r²SCAN-D4//PBE0-D3(BJ) gives the gas-phase reaction GaEt3 → GaHEt2 + C2H4 (remark: not checked against measurements) a ΔH(298 K) of reaction of 115.8 kJ/mol.

DD-PBE0 predicts that hydrogen interstitial defect in amorphous In-Ga-Zn oxide of metal composition In:Ga:Zn = 1:4:1 (averaged over sites) (remark: a learned potential made the glass; not checked against measurements; leaves out levels buried in the valence band, so may be too shallow; some of its traps are shallow in r2SCAN, and may ionise in a larger cell) has a filled Kohn-Sham defect level relative to the conduction band minimum (charge -1, as a hydroxyl beside two trapped electrons) of -2.33 eV.